Computed values

BaWSe4 (space group I41/amd), -1% biaxial strain in the (001) plane by r2SCAN (remark: without LO-TO splitting) -> top zone-centre optical mode 322 1/cm
AlGa2Mg4Ba (space group P4/mmm, no. 123) by PET-OMAD-S (machine-learned potential) -> formation enthalpy -0.2 eV/atom
Cd5SeTe4 (space group Imm2) by Stillinger-Weber (force field) (remark: without LO-TO splitting) -> top zone-centre optical mode 233 1/cm
lithium gallium selenide (LiGaSe2) (space group P-4m2, no. 115) by PBEsol+SOC -> electron effective mass m* 0.16 m0
LaCsSeTe (space group R3m, no. 160) by PET-OMAD-S (machine-learned potential) -> elastic stiffness constant C44 17.35 GPa, Poisson's ratio ν_H in the Hill approximation 0.298, polycrystalline longitudinal sound velocity 3.004 km s⁻¹, shear sound speed (polycrystalline) 1.610 km s⁻¹, Debye temperature from elastic constants 159.1 K
HgSc4As4Se (space group R3m), +1.5% uniaxial strain along [11-20] by revPBE0+SOC -> calculated minimum direct band gap 2.805 eV
AlSc2LaN4 (space group Pmmm, no. 47) by PBEsol (remark: without LO-TO splitting) -> top zone-centre optical mode 628 1/cm
Ag2Mg2Ba (space group I4/mmm, no. 139) by LDA (remark: without LO-TO splitting) -> top zone-centre optical mode 246 1/cm